{"formula": "Ti3MoSi3Ge", "sg": "Pm", "case": "-1% uniaxial strain along [100]", "xc": "PET-MAD-S 1.6 (machine-learned potential)", "elastic strain energy [meV per atom]": 0.234, "uniaxial stress (tension positive) [GPa]": -0.707}
{"formula": "Ag3Bi2SbS6", "sg": "P-3m1", "xc": "PET-OMat-S (machine-learned potential)", "mean atomic volume [Å^3/atom]": 22.2}